Simulation summary

Calculations on AuCo$_4$Sc in F$\bar{4}$3m, #216 with r²SCAN yield a formation energy per atom of -0.2 eV atom⁻¹.